DFT results

LDA predicts that an isolated sheet of monoclinic MgSn3O4 (C2/m) (1-layer slab) has a conduction band minimum below the vacuum level of 2.8 eV. r2SCAN gives Pd4CuGaAs (P4/mmm) a DOS near EF (about ±0.4 eV) of 0.404 states/eV per atom. r2SCAN gives the (001) surface of Rh8Co (I4/mmm) (5.6 Å film) (remark: not the ground state; doubtful) a DOS near EF (about ±0.2 eV) of 1.312 states/eV per atom. r2SCAN predicts that the (010) facet of orthorhombic BaMgO2 (Pnma) (t_film = 6.9 Å) (remark: doubtful: the cells may differ in a second way, such as a distortion that only some of them made, so their differences needn't come from the stated change) has a conduction band minimum below the vacuum level of 2.2 eV. PBEsol predicts that Ga2Al6N4Sb3As (Cm) has a formation energy per atom of -0.4 eV per atom. PBEsol predicts that tetragonal Sc4FeCo3 (I4/mmm) has a cell volume per atom of 14 Å3/atom. PBEsol predicts that Pb substituting for Ti (14-fold site) in Ti (P6/mmm) (1 in 36) (remark: doubtful: the average over energy may be far from the value at the Fermi level itself, and can even change the other way) has a DOS near EF (about ±0.4 eV) of 1.149 states/eV per atom. PBEsol gives aluminum on the silicon site (next to 6 Si) in rhombohedral ordered Ge0.125Si0.875 (R-3m) (1-in-28 replacement) a DOS near EF (about ±0.4 eV) of 0.484 states/eV per atom. HSE06 predicts that the (0001) surface of Au6CuSn12 (R-3) (7.6 Å film) has a theoretical band gap of 0.0 eV. r2SCAN predicts that the neutral strontium vacancy in cubic SrAuBi (F-43m) (periodic cell with 24 atoms) has a largest displacement of a host atom of 0.699 Å. r²SCAN+rVV10 predicts that a sheet of MnSn2O2Cl2 has a maximum spin magnetic moment on a single atom of 4.298 Bohr magnetons. r2SCAN predicts that the neutral lanthanum vacancy (next to 4 Ga and 4 Zn) in orthorhombic La3Zn2Ga (Cmmm) (24 atoms per supercell, pure elements as reference) has a defect formation enthalpy ΔHf of 1.5 eV.